Computed values

At the PBEsol ΔSCF on r2SCAN+rVV10 geometries level, a Si atom (in C3H9Si; bonded to 3 C, and to F of the surface) of reacted SiHMe3 (split into C3H9FSi (with F from the slab, with no bond to the surface) and H (on Si)) on Si(100)-(2×1) with the dangling bond of every dimer atom saturated by one F (adsorbate coverage of 0.85 per nm²) (remark: its lab check passed, but had no case like this; other products may be lower) shows a core-level Si 2p3/2 binding energy (from the vacuum level of the adsorbate-free surface, calibrated to one measured line) of 107.00 eV and a core-level Si 2p3/2 binding-energy shift (relative to the substrate's own line) of 1.36 eV. At the PBEsol ΔSCF on r2SCAN+rVV10 geometries level, a surface Si atom (bonded to 5 O; 2.0 Å below the adsorbate-free surface's top heavy atom) beside intact adsorbed BF3 on dried non-crystalline SiO2 with strained, surface-exposed Si and free OH at an areal density of 1.4 nm⁻² (adsorbate coverage of 0.69 per nm²) (remark: its lab check passed, but had no case like this; one small patch, and a learned potential made the glass; the surface is metastable, as it has a lower form; at best metastable, as a reacted form is lower) shows a core-level Si 2p3/2 binding energy (from the vacuum level of the adsorbate-free surface, calibrated to one measured line) of 109.47 eV and a core-level Si 2p3/2 binding-energy shift (relative to the substrate's own line) of 0.90 eV.